DFT results

Within r²SCAN+rVV10, a slab model of the monoclinic HfO2 (111) surface (P21/c, free-standing, 5 cation layers) (4 H2O adsorbed on each surface per 49 Å² cell) (remark: not checked against measurements) is found to have a surface stress σs parallel to the 7.26 Å side of the cell (+ tensile, − compressive) of 1.23 N/m, a surface stress perpendicular to the 7.26 Å cell edge (tensile positive) of -0.58 N/m and a shear surface stress abs(f12) (axis 1 along the 7.26 Å lattice vector) of 0.32 N/m.